Calculated properties

BeZnS2 (space group P-4m2, No. 115), [001] axis strained by +3%, remaining dimensions unchanged; optB88-vdW; strain energy: 5.631 meV/atom; applied uniaxial stress (σ > 0 for tension): 3.700 GPa
Au (space group Fm-3m), -3% biaxial strain in the (111) plane; EAM (force field); strain energy: 21.48 meV/atom; mean in-plane stress σ_∥ (positive = tensile): -7.284 GPa